Within HSE06+D3, a 2D sheet of Ti2Hf3Se10 (#12) (2-layer slab) is found to have a calculated E_gap of 0.66 eV. Within HSE06, Ra2SrPtO6 (Fm-3m) is found to have a calculated E_gap of 0.00 eV. The (010) surface of ZrNbNiP (P21/m) (8.9 Å film) was studied in HSE06, where its calculated E_gap equals 0.00 eV. Within HISS, the AgPdLa2Ge2(11-20) surface (#187) (8.8 Å slab) is found to have a calculated E_gap of 0.00 eV. A 2D sheet of Sn2Te3 (#166) (1-layer) was studied in LDA, where its calculated E_gap equals 0.00 eV. GeC2Sn3Si2 (P1) was studied in TPSSh, where its calculated E_gap equals 0.85 eV. the iron platinum(100) surface (#12) (4.3 Å slab) was studied in vdW-DF2, where its calculated E_gap equals 0.00 eV. In experiments on bulk FePt (P4/mmm), the band gap is 0 eV (metallic, no gap). Within r2SCAN+SOC, the Os2B3(10-10) surface (#194) (7.6 Å slab) is found to have a calculated E_gap of 0.00 eV.